DFT results

## SrMn2(PO4)2 in P-1
r²SCAN+U results
shear modulus: 29.7 GPa
E: 79.7 GPa
Poisson's ratio σ: 0.34
ρ: 3.74 g cm⁻³
hydrostatic bulk modulus: 83.4 GPa
universal anisotropy index A^U: 1.3